Simulation summary

We ran r²SCAN+rVV10 on the band of the bend of CH bonded to two C and Hf (the 5th highest in wavenumber of 5 such; 3 modes per cell) at the reacting site before the step O-Hf(C5H5)(OH)2* + H2O → O-Hf(OH)3* + CpH (earlier: HfCp(NMe2)3 binds at O-H and loses NMe2 as HNMe2, then H2O replaces the grafted group's NMe2 with OH, releasing HNMe2 (twice)) on α-cristobalite SiO2(101) surface with 4.9 single silanol groups per nm² (cell area 1.6 nm²) (remark: such values missed their lab check in r2SCAN+rVV10) and found that its harmonic wavenumber of the band's lowest mode is 809 cm-1 and its harmonic wavenumber of the band's highest mode is 825 cm-1.